Calculated properties

Calculations on a nearest-neighbor N_{O}–N_{O} pair in HfO2 (hafnium oxide) in Pca2_1, orthorhombic (in its lowest form at each charge) with DD-r2SCAN (remark: not checked against measurements) yield a V_rel (q = +3, E_F = VBM) of 11.1 Å3 and a relaxation volume in charge state +3 with the Fermi level at the conduction band minimum of 16.5 Å3.
Calculations on a nearest-neighbor Mg_{Ga}–P_{N} pair in GaN (gallium nitride) (in its lowest form at each charge) with DD-r2SCAN (remark: not checked against measurements) yield an Ω_rel at q = 0 of 16.1 Å3, a strain derivative of the formation energy in charge state 0 under tensile biaxial strain in the (001) plane of -441 meV/% and a ∂E_form/∂ε for [100] uniaxial loading with free lateral relaxation, tensile strain positive, charge 0 of -148 meV/%.
Calculations on a nearest-neighbor Si_{Al}–Zr_{Al} pair in AlN (aluminum nitride) (in its lowest form at each charge) with DD-r2SCAN (remark: not checked against measurements) yield an Ω_rel at q = 0 of 7.3 Å3, a strain derivative of the formation energy in charge state 0 under tensile biaxial strain in the (001) plane of -239 meV/%, a dE_f/dε for uniaxial stress ∥ [100] (ε > 0 in tension, q = 0, min. over orientations) of -111 meV/% and a highest slope of formation energy vs. tensile strain among defect orientations, uniaxial stress along [100], charge 0 of -66 meV/%.
With r²SCAN, we obtain for a nearest-neighbor Ge_{Al}–Zr_{Al} pair in α-alumina in R-3c, rhombohedral (in its lowest form at each charge) (remark: not checked against measurements) a V_rel (q = -1, E_F = VBM) of 24.0 Å3 and a relaxation volume in charge state -1 with the Fermi level at the conduction band minimum of 16.1 Å3.
Calculations on a nearest-neighbor Mg_{Zr}–N_{O} pair in baddeleyite (zirconia) (in its lowest form at each charge) with r²SCAN (remark: not checked against measurements) yield a V_rel (q = +1, E_F = VBM) of 2.8 Å3, a relaxation volume in charge state +1 with the Fermi level at the conduction band minimum of 2.9 Å3, a sensitivity of the defect formation energy to biaxial tensile strain in the (001) plane, charge state +1, electron chemical potential at the VBM of -105 meV/% and a first derivative of the defect formation energy with respect to tensile strain, [100] uniaxial stress, q = +1, Fermi level pinned at the top of the valence band of -73 meV/%.